- rhombohedral LuSc2AlO6 (R3): HSE06 (remark: doubtful: it includes the strain energy of another functional's geometry) ΔH_mix relative to LuSc3O6 (R3) and LuAl3O6 (R3) 41.35 meV atom⁻¹